{"compound": "ordered Mg0.25Zn0.75F2", "space_group": "Immm", "method": "DFT (PBEsol)", "atomic volume [Å3/atom]": 11.5}